## rhombohedral ordered InP0.75Sb0.25 [R3m], neutral phosphorus vacancy defect (site 3 of 3), 32-atom cell
r2SCAN meta-GGA results
remark: doubtful
net spin magnetisation per cell: 0.481 μ_B
largest local magnetic moment (spin contribution): 0.075 μ_B

## tetragonal YCoSb2 [P4/nmm]
r2SCAN meta-GGA results
magnetization M: 0.30 Bohr magnetons per atom

## orthorhombic AgCu6 [Immm]
EAM (force field) results
remark: without LO-TO splitting
highest Γ-point phonon frequency: 253 1/cm

## Pt3TeSe5, 2D sheet
DFT (PBEsol) results
remark: doubtful
ionisation energy: 5.68 eV

## orthorhombic ordered In0.5Al0.5N(100) [Pna21], 8.6 Å film
DFT (PBEsol) results
computed band-gap energy: 1.05 eV
lab value: In0.5Al0.5N (alloy, wurtzite, P63mc): optical gap = 2.56 eV (film, sputtered on sapphire, degenerate n-type 10^20-10^21 cm-3, Burstein-Moss shifted)

## tetragonal ordered In0.5Al0.5Bi(110) [I-42d], 9.3 Å film
PET-OMAD-S (machine-learned potential) results
E_surf: 0.35 J/m²

## cubic NiAlGe(110) [F-43m], 7.9 Å film
r2SCAN+rVV10 results
remark: doubtful
density of states within about 0.2 eV of the Fermi energy: 0.586 states/eV per atom

## monoclinic NbVO5 [P21/m]
r2SCAN meta-GGA results
volume: 13.1 Å3/atom

## SrGa2Al6 [P4/mmm], neutral Al-on-Ga antisite, 36-atom cell, from the pure elements
DFT-LDA results
remark: doubtful: it includes the strain energy of another functional's geometry
ΔE_f: 0.41 eV

## Pd2Au5Zn [Pbam], neutral Zn vacancy, 32-atom cell
r2SCAN meta-GGA results
density of states within about 0.4 eV of the Fermi energy: 0.285 states/eV per atom

## Rb2NbO3F, (100)-oriented slab, about 10 Å thick
HSE06 hybrid DFT results
ionisation energy: 4.64 eV

## Ba2CaAg2S4 [C2/m], (010) surface, 8.1 Å film
HSE06 hybrid DFT results
CBM depth below vacuum: 2.52 eV

## monoclinic Cu2HfS2Se(001) [C2/m], 19.9 Å film
HSE06 hybrid DFT results
computed direct gap E_g,dir: 1.561 eV

## orthorhombic ScCuB(100) [Cmcm], 6.8 Å film
r2SCAN meta-GGA results
E_surf: 2.34 J/m²

## SrHf3As4 [P63/mmc], Sc substituting for Hf (site 2 of 2), 1 in 18
r2SCAN meta-GGA results
a: 3.908 Å
c lattice constant: 26.59 Å
mean dopant-site bond length (CN = 6): 2.737 Å
ΔV/V (per-atom volumes): 0.219 %

## hexagonal close-packed nickel
r2SCAN meta-GGA results
magnetization M: 0.69 Bohr magnetons per atom
lab value: Ni (Fm-3m): saturation moment per atom = 0.6 μB (bulk value)